When wurtzite GaN with substitutional Mg on 6.25% of cations, charge-compensated by N vacancies on 2.08% of the N sublattice (zero stress, one Ga$_{45}$Mg$_3$N$_{47}$ special quasirandom structure (SQS)) is calculated with r2SCAN meta-GGA (remark: not checked against measurements), the squared thickness-mode coupling factor k_t² is 1.8 %. We ran HSE06 hybrid DFT on yttrium-doped wurtzite GaN (33.3% of cation sites) (zero stress, one Ga$_{32}$Y$_{16}$N$_{48}$ special quasirandom structure (SQS)) (remark: not checked against measurements) and found that its squared thickness-mode coupling factor k_t² is 11.0 %. We ran r2SCAN+rVV10 on wz-AlN containing substitutional C and O at anion-site fractions of 4.17% and 4.17%, respectively (fully relaxed Al$_{48}$C$_2$N$_{44}$O$_2$ supercell) (remark: this method missed its lab check) and found that its squared thickness-mode coupling factor k_t² is 7.6 %. When wurtzite Al$_{0.67}$Sc$_{0.33}$N with substitutional Zn on 18.8% of cations, charge-compensated by N vacancies on 6.25% of the N sublattice (zero stress, one Al$_{23}$Sc$_{16}$Zn$_9$N$_{45}$ special quasirandom structure (SQS)) is calculated with HSE06 hybrid DFT (remark: the same calculation in r2SCAN+rVV10 missed its lab check), the squared thickness-mode coupling factor k_t² is 21.4 %. We ran r2SCAN meta-GGA on wurtzite Al$_{0.67}$Sc$_{0.33}$N with substitutional Ca on 6.25% of cations, charge-compensated by N vacancies on 2.08% of the N sublattice (zero stress, one Al$_{29}$Sc$_{16}$Ca$_3$N$_{47}$ special quasirandom structure (SQS)) (remark: the same calculation in r2SCAN+rVV10 missed its lab check) and found that its squared thickness-mode coupling factor k_t² is 19.2 %. We ran HSE06 hybrid DFT on O-doped wurtzite AlN with O on 12.5% of anion sites and charge-compensating vacancies on 4.17% of cation sites (fully relaxed Al$_{46}$N$_{42}$O$_6$ supercell) (remark: the same calculation in r2SCAN+rVV10 missed its lab check) and found that its squared thickness-mode coupling factor k_t² is 6.6 %. We ran r2SCAN+rVV10 on wurtzite ZnO doped with Si (2.08% of cation sites), charge-compensated by cation vacancies (2.08% of cation sites) (zero stress, one Zn$_{46}$SiO$_{48}$ special quasirandom structure (SQS)) (remark: not checked against measurements) and found that its squared thickness-mode coupling factor k_t² is 8.5 %. When wurtzite ZnO doped with Ge (4.17% of cation sites), charge-compensated by cation vacancies (4.17% of cation sites) (zero stress, one Zn$_{44}$Ge$_2$O$_{48}$ special quasirandom structure (SQS)) is calculated with HSE06 hybrid DFT (remark: not checked against measurements), the squared thickness-mode coupling factor k_t² is 7.0 %.